According to r2SCAN, MgZr2Ga (P4/mmm) has a Drude plasma energy ħΩ_p of 4.19 eV, a root-mean-square Fermi velocity of 4.04 ×10⁵ m/s, a ρλ of 12.1 ×10⁻¹⁶ Ω m², an ωp,min of 2.93 eV, a maximum Drude plasma frequency of 4.69 eV and a ρλ product along the best axis of 9.80 ×10⁻¹⁶ Ω m².